[LAK] BiFe2O6Ti in R3, No. 146: D(E) averaged from about 0.2 eV below to about 0.2 eV above EF = 0.709 states/eV per atom, highest spin magnetic moment among all atomic sites = 3.852 Bohr magnetons